First-principles data

(2×1)-reconstructed Si(100) surface with each dimer atom capped by a single H, band of the symmetric C-H stretch of CH3 bonded to N (one mode per cell) at the reacting site after the step Si-H* + Hf(NEtMe)4 → Si-NEtMe* + HfH(NEtMe)3, lateral cell size 1.2 nm² / PBEsol (remark: the product may have lower forms) / harm. freq. 2884 1/cm